zinc-blende ZnS (F-43m) (face: (1 0 0)) was studied in r2SCAN meta-GGA, where its surface energy of the most stable (100) termination equals 0.79 J/m2.